First-principles data

Crystal & Symmetry & Case & Functional & Remark & Result \\
\hline
LaTaN₂O & P3₂21 & - & HLE17 & - & absorption edge at α = 10 μm⁻¹ 1.696 eV; 589 nm reflectivity 34.87 %; optical constant n at 589 nm 3.500; k at 589 nm 1.117; optical constant n at 193 nm 1.919; k at 193 nm 1.282 \\
Ru₃Pt₂Ni & P3m1 & - & SevenNet-l3i5 (machine-learned potential) & - & formation energy per atom 0.11 eV/atom \\
YGeTaO6 & P312 & - & SevenNet-l3i5 (machine-learned potential) & - & C44 69.03 GPa; ν (Hill average) 0.306; speed of sound (longitudinal, polycrystalline) 6.136 km/s; shear sound speed (polycrystalline) 3.242 km/s; elastic-constant Debye temperature TD 464.5 K \\
MgCdZnSe₃ & P6₃mc & at 3 GPa & SCAN0 & - & absorption edge at α = 10 μm⁻¹ 4.451 eV; 589 nm reflectivity 15.15 %; optical constant n at 589 nm 2.274; k at 589 nm 0.000; optical constant n at 193 nm 2.903; k at 193 nm 1.186 \\
antiperovskite Sr₃SnO & - & - & WC & - & GH 39.20 GPa; modulus of elasticity (Hill average) 93.04 GPa; C11 97.48 GPa; C12 25.53 GPa; C44 41.50 GPa; ν (Hill average) 0.187 \\
Sn₄GePb₃ & P3m1 & - & rSCAN & - & calculated band gap 0.00 eV \\
HfNi₄Au & F-43m & - & HISS+SOC & - & mean atomic volume 12.7 Å³/atom \\
Rh₃Pt₄ & Immm & -1.2% uniaxial strain along [001] & GGA-PBEsol & - & mean atomic volume 14.3 Å³/atom \\
LaRuSnSi & P21/m & on the lattice of LaRuGeSi & GGA-PBEsol & - & K0 168 GPa \\
Fe2Al & P-3m1 & - & DFT-LDA & - & C11 352.0 GPa; C12 129.8 GPa; C13 76.57 GPa; C33 383.7 GPa; C44 84.13 GPa; ν (Hill average) 0.292 \\
C₄F₄S₃ & P-1 & - & rVV10 & without LO-TO splitting & ω_max(Γ) 1465 cm^-1 \\
Rb₂TlAlCl₆ & P4/mmm & - & r²SCAN & - & N(E) within ~0.2 eV of EF 0.071 states/eV per atom \\